Calculated properties

[r2SCAN] MgRh₂Si(001) slab (space group Cmcm, orthorhombic), 7.0 Å thick film: density of states within about 0.2 eV of the Fermi level = 0.417 states/eV per atom
[PBEsol] Ca2ZnSi2O7 (space group P-421m), Bi substituting for Zn, 1 in 4 (remark: doubtful: two programs disagree under PBEsol): largest spin moment on one atom = 0.327 μB
[r2SCAN] germanium disulfide (space group Pc, monoclinic): computed widest gap near the Fermi level = 2.816 eV, computed gap between filled and empty levels = 2.816 eV; vs expt.: GeS2 (amorphous): optical gap = 3.07 eV (298 K, Tauc gap)
[PBEsol+DMFT] V₂MoGe₆ (space group C222, orthorhombic): largest lasting moment of a d shell in the paramagnet = 0.316 μB, largest instantaneous moment of a d shell = 1.903 μB, mass enhancement of the quasiparticles = 1.278
[HSEsol] MnPt₃O₆ (space group Cmmm, orthorhombic) (remark: not the ground state): computed widest gap near the Fermi level = 1.156 eV, computed gap between filled and empty levels = 1.156 eV, largest spin moment on one atom = 4.463 μB
[r2SCAN] MgVO3 (space group Cmcm), Na substituting for Mg, 1 in 6: net spin moment of the cell = 5 μB, largest spin moment on one atom = 0.734 μB
[HISS] Ca2Mg3Ga (space group R-3m), neutral Ga-on-Mg antisite, 24-atom cell: density of states within about 0.4 eV of the Fermi level = 0.447 states/eV per atom
[LDA] WTiC₂ (space group P31m, trigonal): density of states within about 0.4 eV of the Fermi level = 0.473 states/eV per atom